Computed values

At the r2SCAN+rVV10 level, the reaction N2H4 → NHNH2* + H* (dissociative adsorption) on bare anatase TiO2(101) (simulation cell of area 1.16 nm²) (remark: charges from the smooth valence density) shows a total Bader charge of the atoms that came from the gas (at the transition state) of 0.30 e and a total Bader charge of the atoms that came from the gas (with the products adsorbed) of 0.37 e.
According to r2SCAN + one-dimensional multiphonon theory with HSE06 coupling, substitutional Ge on the Hf site (GeHf) in tetragonal hafnium silicate (I4_1/amd) (total spin moment of 1 μB in the +1 charge state and 0 μB in the 0 charge state) (remark: one charge would lose its carrier to a band; from an extrapolated curve; other routes probably dominate; such values missed their lab check badly, and real capture can be far faster) has a direct multiphonon capture cross-section at 300 K (hole capture at charge 0) of 7.8e-21 cm².
At the r2SCAN+rVV10 level, an O atom (bonded to C, and to Hf of the surface; O-C 1.17 Å, O-surface Hf 2.45 Å; one of 2 alike) of intact adsorbed dicobalt hexacarbonyl tert-butylacetylene on bare monoclinic HfO2(-111) (coverage 0.76 per nm²) (remark: at best metastable, as a reacted form is lower) shows a height above the adsorbate-free surface's top heavy atom of 1.3 Å.
According to PBEsol on HSE06 geometries, substitutional Au on the Mg site (AuMg) in cubic magnesium oxide (Fm-3m) (charge +1, spin 1, about Oh symmetry) has a net spin on all the Au atoms of 0.85 electrons, a net spin on all the Mg atoms of 0.03 electrons and a net spin on all the O atoms of 1.11 electrons.
At the HSE06 on r2SCAN geometries level, wurtzite CdSe (P63mc) with an Br-for-Se substitution level of 2.78%, 4.9×10²⁰ per cm³ (regular array of uncharged dopant atoms, r2SCAN+rVV10-optimized cell of the undoped host, spin-orbit effects omitted) (remark: this method missed its lab check) shows a Fermi level above the valence band edge of 2.605 eV, a rise of the absorption edge of 1.205 eV, an optical effective mass of the electrons of 0.315 m_e and a unscreened plasma energy of 1.46 eV.
According to ωB97M-V/SMD//B3LYP-D4 with no outer waters, aqueous [Ce(C10H12N2O8)(H2O)2] (distorted dodecahedral, singlet, ligand bound by 2 amine N and 4 carboxyl O; ligand, in any protonation state: ethylenediaminetetraacetate) has an intrinsic atomic orbital charge on Ce of 1.34 e, an intrinsic atomic orbital charge on the ethylenediaminetetraacetate ligand of -1.75 e, a mean intrinsic atomic orbital charge per water ligand of 0.20 e and an intrinsic atomic orbital charge on the most positive H of 0.435 e.
According to r2SCAN+rVV10, the reaction Cl* → Cl(g) (desorption of a radical) at a surface C atom on 2×1-reconstructed diamond(001) surface, otherwise fully H-terminated (with an H-terminated C neighbour, 1.01 nm² supercell) has a length of the C-Cl bond before it breaks of 1.82 Å.
At the RPBE on r2SCAN geometries level, Sc migration by the vacancy mechanism in Ni2Al3 (P-3m1) (starting from Sc on Ni's site and a vacancy of Ni, whose lowest pair has Sc moved to Al's site) (remark: not checked against measurements; an upper bound; activation energies built on it missed their lab check) shows a migration barrier (within the (001) plane) of 2.24 eV, a upper bound on the migration barrier (in all three dimensions) of 2.36 eV and a top of the highest hop in which the guest moves (above the lowest guest-vacancy pair) of 1.46 eV.
At the harmonic transition-state theory on RPBE//rev-vdW-DF2 level, adsorbed SiH4 → adsorbed SiH3 + adsorbed H on Co/Si-terminated CoSi(100) bearing 3.2 Me-amd ligands per nm² (1.56 nm² cell, Me-amd: N,N'-dimethylacetamidinate) (remark: it may split as it lands; the layer has a lower arrangement that the search missed; the reactant is unbound in this method, so this means little) shows a log10 of the forward rate constant in s⁻¹ (200 °C) of 8.8, a log10 of the forward rate constant in s⁻¹ (300 °C) of 9.6 and a log10 of the forward rate constant in s⁻¹ (400 °C) of 10.2.
According to LDA on r2SCAN+rVV10 geometries, a shorted capacitor of polar (Pca21) Hf0.5Zr0.5O2 (111) between Ru(0001) electrodes (6 cation planes thick, ordered alloy, hcp Ru strained to fit the film, abrupt single-domain model, polarization counted from cubic fluorite, polarized from bottom to top, with one O vacancy just under cation plane 6 from the bottom (by its place in the cubic fluorite), on a site that is fourfold in the bulk, one per 45 Å², neutral cell) (remark: not checked against measurements; the vacancy moved to another sort of site, and these values are for that one) has a vacancy formation energy (relative to O2 at 0 K, uncorrected) of 4.24 eV.
According to HISS, As on C's site next to interstitial H in C (Fd-3m) (net spin 1 μB at charge +1 and 0 μB at charge 0, in a metastable form at charge +1) (remark: the pair isn't bound at some charges; such values missed their lab check) has an emission width at 0 K (electron capture at charge +1) of 0.45 eV and an emission width at 0 K (hole capture at charge 0) of 0.39 eV.
According to LAK on r2SCAN geometries, an O atom (neighbours Ga at 1.81 Å (which has 4 O), Ga at 2.01 Å (6 O), In at 2.22 Å (3 O); 3.68 Å from the defect) at an O vacancy holding one H (charge -1; as H on metal; the missing O was bonded to 1 In and 2 Ga; nearest metals Ga at 1.6 Å, Ga at 2.0 Å, In at 2.2 Å, Ga at 3.3 Å and Ga at 3.3 Å) in amorphous ternary oxide containing indium and gallium in a mole ratio of 1 to 5 (remark: such values missed their lab check; a learned potential made the glass; metals trap two of the electrons, and in HSE06 such forms are almost never as stable as charge +1; the sign means little, as η is near 1) has a quadrupole coupling C_Q of ¹⁷O of -4.76 MHz and a field-gradient asymmetry η of 0.86.
At the r²SCAN level, an O–C defect pair (O_{i}–C_{i}) in 4H-silicon carbide (P6_3mc) (total spin moment of 0 μB in the +2 charge state and 1 μB in the +1 charge state) (remark: such values missed their lab check) shows a relaxation energy (charge +2, from the geometry of charge +1) of 0.40 eV, a Huang Rhys factor (charge +2, from the geometry of charge +1) of 5.1, an effective phonon energy (charge +2, along the +2/+1 configuration coordinate) of 72 meV, a relaxation energy (charge +1, from the geometry of charge +2) of 0.40 eV, a Huang Rhys factor (charge +1, from the geometry of charge +2) of 5.0 and an effective phonon energy (charge +1, along the +2/+1 configuration coordinate) of 72 meV.
At the r2SCAN+rVV10 level, P21/c ZrO2 with 9.38% of the cations replaced by Ga and 9.38% by V (fully relaxed, single Zr26Ga3V3O64 SQS) shows a mean Born effective charge of Ga of 3.48 e, a mean Born effective charge of Zr of 5.37 e, a mean Born effective charge of V of 5.44 e and a mean Born effective charge of O of -2.60 e.
According to r²SCAN, a regular Si-O bond near the interface of HfO2/SiO2 on Si0.75Ge0.25(001) strained to Si (1.7 Å into the amorphous SiO2 from interface 1, the upper (001) face of Si0.75Ge0.25 against SiO2, total charge 0, reaction: among the atoms of Si-O + H2, a step that breaks Hf-H and H-H and forms O-H and Si-H) (remark: one path at one site in one model; a more direct path may be much lower; not checked against measurements) has an energy of the transition state relative to the neutral site alone and H2 in the gas of 2.72 eV.
According to optB86b-vdW on r2SCAN geometries, Be migration by the vacancy mechanism in RuAl (Pm-3m) (on Ru's site, paired with a vacancy of Ru) (remark: the same calculation in r2SCAN missed its lab check; an upper bound) has an activation energy of diffusion at a fixed vacancy concentration of 2.03 eV.